First-principles data

We ran r2SCAN on a sheet of WTe2 and found that its calculated band-gap energy is 1.13 eV.

When NaLiTaNbO₆ (space group C2, no. 5) is calculated with PBE, the calculated band-gap energy is 3.85 eV.

When CdZnGa4O8 (space group F-43m) (at 5 GPa) is calculated with HSE06@PBE, the calculated band-gap energy is 3.78 eV.

We ran PBE+D2 on CaB₂SnO₆ (space group R3̄, no. 148) and found that its calculated band-gap energy is 3.77 eV.

We ran HSE06@PBE on ordered Ga₀.₅Al₀.₅N (space group R3m, no. 160) and found that its calculated band-gap energy is 4.03 eV.

When Sr₂ZrLaO₆ (space group Fm3̄m, no. 225) is calculated with r²SCAN+rVV10, the calculated band-gap energy is 0.00 eV.

When NaLaZr2O6 (space group Amm2) is calculated with PBE0@PBE, the calculated band-gap energy is 6.10 eV.

We ran PBEsol on ordered Ta₂.₅Nb₂.₅Ge₃ (space group Cm, no. 8) (+1.2% shear strain between [010] and [100]) and found that its calculated band-gap energy is 0.00 eV.

When TiPt₃Si₄ (space group Pm, no. 6) (+1.5% biaxial strain in the (001) plane) is calculated with PBEsol, the calculated band-gap energy is 0.00 eV.

We ran WC on spinel CdY₂Se₄ and found that its calculated band-gap energy is 0.52 eV.

When HfGeSi₂O₈ (space group I4̄m2, no. 119) (+2% biaxial strain in the (110) plane) is calculated with PBEsol, the calculated band-gap energy is 1.35 eV.

We ran HSE06 on anatase TiO₂ (+1% uniaxial strain along [001]) and found that its calculated band-gap energy is 3.67 eV. Measurements on unstrained TiO2 (anatase, I41/amd) find a band gap of 3.2 eV (bulk value).

When AlB₅N₃P₃ (space group C2, no. 5) is calculated with PBE+D3(BJ), the calculated band-gap energy is 1.17 eV.

When TiNb2MoN4 (space group P3m1) (+1% biaxial strain in the (11-20) plane) is calculated with PBEsol, the calculated band-gap energy is 0.00 eV.

We ran RPBE on TiTa₂NbC₄ (space group P2/m, no. 10) and found that its calculated band-gap energy is 0.00 eV.

We ran HSE06@PBE on cubic PbZrO3 (space group Pm-3m) and found that its calculated band-gap energy is 3.50 eV.